{"compound": "RbLi(NO3)2", "space_group": "C2", "method": "DFT (r2SCAN)", "net magnetic moment μ [Bohr magnetons per atom]": 0.0}
{"compound": "TiRhGe", "space_group": "F-43m", "method": "DFT (r2SCAN)", "net magnetic moment μ [Bohr magnetons per atom]": 0.3}
{"compound": "Ba9Dy4Ga2O18", "space_group": "P-3", "method": "hybrid DFT (HSE06)", "remark": "4f moments left out", "net magnetic moment μ [Bohr magnetons per atom]": 0.0}
{"compound": "Tc2N", "space_group": "P63/mmc", "method": "DFT (PBEsol)", "net magnetic moment μ [Bohr magnetons per atom]": 0.0}